C11b WSi2, compare: mixture | BEEF-vdW | E_f (BEEF-vdW): -0.316 eV per atom | σ(ΔE_f) over the BEEF-vdW ensemble: 0.271 eV per atom | ensemble uncertainty of the reaction energy for formation from the competing phases: 88 meV atom⁻¹ | ensemble probability of stability against decomposition into its competing phases: 88 %; vs expt.: formation enthalpy = -92 kJ/mol (MoSi2-type, C11b, 298 K)
Ni9Sb8 (nickel antimonide) (space group P-6m2, hexagonal), compare: mixture | BEEF-vdW | E_f (BEEF-vdW): -0.184 eV per atom | σ(ΔE_f) over the BEEF-vdW ensemble: 0.138 eV per atom | ensemble uncertainty of the reaction energy for formation from the competing phases: 15 meV atom⁻¹ | ensemble probability of stability against decomposition into its competing phases: 10 %